Simulation summary

LaCrCl3F3 (Fmm2) / optPBE-vdW (remark: doubtful: the cell and its end members may not have kept one structure) / energy of mixing from LaCrF6 and LaCrCl6 in the Fm-3m structure -5.700 meV/atom
tetragonal LaCrCl₂F₄ (I4/mmm) / r²SCAN+rVV10 (remark: doubtful: the cell and its end members may not have kept one structure) / energy of mixing from LaCrF6 and LaCrCl6 in the Fm-3m structure -17.72 meV/atom